Calculated properties

At the r2SCAN meta-GGA level, a (100)-cut slab of TaNb$_2$W$_2$Mo intermetallic (roughly 10 angstroms thick, using the ordered phase's crystallographic axes, outermost molybdenum atoms replaced by cobalt) (remark: doubtful) shows a WF of 3.66 eV.
According to DFT (PBEsol), a (001) film of RuFeIr3 (about 10 Å thick (on the ordered crystal's own axes), with Co for the outermost Ir) has a density of states within about 0.2 eV of the Fermi energy of 1.423 states/eV per atom, a spin polarization near E$_F$ of -3.50 % and a largest on-site spin moment of 1.875 μB.
At the SOGGA11 level, the point defect Ga$_{\mathrm{B}}$ in AlB2-type ScB$_2$ (1 in every 16 substituted) shows a density of states within about 0.4 eV of the Fermi energy of 0.321 states/eV per atom.
According to r2SCAN meta-GGA, NiCuS$_4$ (nickel copper sulfide) (C2/c) (remark: doubtful: it includes the strain energy of another functional's geometry) has an E$_{form}$ of -0.20 eV atom⁻¹.
At the r2SCAN meta-GGA level, the (11-20) surface of TaV3Ga2C2 (P3m1) (7.4 Å film) shows a surface formation energy of 2.73 J/m^2.
According to r2SCAN meta-GGA, the point defect Zn$_{\mathrm{Au}}$ (next to 5 Au, 4 Sc and 1 V) in ScVAu$_4$ intermetallic (P4/mmm) (1 in every 16 substituted) has a density of states within about 0.4 eV of the Fermi energy of 0.443 states/eV per atom, a spin polarization near E$_F$ of 34.07 %, a total spin moment per cell of 7.67 μB and a largest on-site spin moment of 2.220 μB.
According to EAM (force field), the (11-20) surface of NiAgCu2 (R3m) (5.2 Å film) has a surface formation energy of 1.41 J/m^2.
According to HSE06 hybrid DFT, a neutral Ge vacancy (site 4 of 5) in SnGe5 (P21) (24-atom cell) has a calculated HOMO-LUMO gap of 0.120 eV.
At the r2SCAN meta-GGA level, BaSI(0 1 0) surface (C2/m) (film thickness 6.4 Å) shows a conduction band minimum below the vacuum level of 2.33 eV.
At the MACE-MPA-0 (machine-learned potential) level, a (0 0 1) slab of CoCu$_2$Al$_4$ intermetallic (C2/m) (film thickness 8.0 Å) shows a surface formation energy of 0.96 J/m^2.
At the DFT (PBEsol) level, HfZr$_2$N (hafnium zirconium nitride) (R$\bar{3}$m) (remark: without LO-TO splitting) shows a highest optical phonon frequency at Γ of 491 cm-1.
According to r2SCAN meta-GGA, the (010) surface of Cd2HgSeTe2 (Cmc21) (7.8 Å film) has an ionisation energy of 5.56 eV.